formula; symmetry; system; functional; remark; result
hexagonal Li2Ba2SbBi; P-6m2, no. 187; (11-20) surface, 12.3 Å film; GGA-PBEsol; -; surface energy 0.69 J/m2
tetragonal ytterbium arsenate (YbAsO4); I4_1/amd, no. 141; -; GGA-PBEsol; -; bulk modulus 151 GPa
tetragonal aluminum niobate (AlNbO4); I4_1md, no. 109; -; vdW-DF2; -; calculated smallest direct gap 2.282 eV
monoclinic ordered Cd0.25Hg0.25Zn0.5Te0.5Se0.5; Pm, no. 6; -; GAM; -; energy of formation -0.31 eV/atom
monoclinic ordered Sn0.5Ge0.5S0.5Se1.5; Cm, no. 8; 2D slab, 1 layer; r²SCAN+D3(BJ); -; energy of formation -0.25 eV/atom
cubic NiIrTiSc; F-43m, no. 216; (110) surface, 8.8 Å film; r²SCAN; -; work function 3.85 eV
tetragonal AlNiPt2Co2; P4mm, no. 99; (110) surface, 5.7 Å film; LDA; -; calculated band gap 0.00 eV
Cs3Rb2AuBi2; R-3m; -; GGA-PBEsol; -; "hole mass (harmonic mean over directions) 0.857 m_e; shear modulus (Hill average) 6.17 GPa; Young's modulus (Hill average) 16.10 GPa; elastic constant C11 26.27 GPa; elastic constant C12 10.94 GPa"
tetragonal Ni2PtCo3Fe4; P4mm, no. 99; (110) surface, 8.0 Å film; r²SCAN; -; net moment 1.92 μB/atom
Ti5Ir3; P63/mcm; -; r²SCAN; -; "lattice constant a 7.588 Å; lattice constant c 5.094 Å"
orthorhombic Au3Pd9La6Si2Sb10; C222, no. 21; close pair; HSE; -; density of states within about 0.4 eV of the Fermi level 0.275 states/eV per atom
ZrNiGe; Pnma; (100) surface, 6.5 Å film; GGA-PBEsol; -; work function 4.42 eV
orthorhombic Pd2ZrSi2; Cmc2_1, no. 36; (010) surface, 11.2 Å film; rev-vdW-DF2; -; work function 4.50 eV
orthorhombic Pd13Pt3; Amm2, no. 38; neutral vacant Pd site (Va_{Pd}) (site 4 of 7), 32-atom cell, Pd-rich; r²SCAN; -; defect formation energy 1.28 eV
InSnI3; C2/m; (110) surface, 17.2 Å film; SOGGA; doubtful: it includes the strain energy of another functional's geometry; surface energy 0.15 J/m2
orthorhombic strontium hafnate (SrHfO3); Cmcm, no. 63; Sc incorporated on the Sr sublattice (Sc_{Sr}) (8-fold site), 1 in 8; SOGGA; -; "net spin moment of the cell 0.925 μB; largest spin moment on one atom 0.547 μB"
K2PdF4; P4/mmm; neutral F vacancy, 28-atom cell, from the pure elements; r²SCAN+D3(BJ); doubtful: it includes the strain energy of another functional's geometry; defect formation energy 4.19 eV
rhombohedral ordered Cd0.4Zn0.6S0.4Se0.6; R3m, no. 160; -; LDA; -; calculated smallest direct gap 0.517 eV
orthorhombic ordered Cd0.25Zn0.75S0.75Te0.25; Imm2, no. 44; -; PET-OMat-S (machine-learned potential); -; volume 23.9 Å³/atom
hexagonal PdVS2; P-6m2, no. 187; neutral vacant vanadium site (Va_{V}), 36-atom cell; r²SCAN+SOC; -; density of states within about 0.4 eV of the Fermi level 0.537 states/eV per atom
Mo4ReS9Te; Cm; -; rVV10; -; volume 19.4 Å³/atom
orthorhombic ordered CdS0.6Se0.4; Immm, no. 71; Bi incorporated on the S sublattice (Bi_{S}) (site 1 of 2), 1 in 9; GGA-PBEsol; doubtful: it relaxed to a cell whose proportions differ from the given one's by over 8%; density of states within about 0.4 eV of the Fermi level 0.264 states/eV per atom
tetragonal AlAg4Sc5; P4/mmm, no. 123; neutral Sc-on-Ag antisite defect (Sc_{Ag}) (14-fold site), 40-atom cell; r²SCAN; -; "mean outward shift of the defect site's first shell of neighbours 0.034 Å; largest shift of a host atom 0.223 Å"
rhombohedral GaB4P5; R3m, no. 160; -; LDA; doubtful: the average over energy may be far from the value at the Fermi level itself, and can even change the other way; density of states within about 0.4 eV of the Fermi level 0.088 states/eV per atom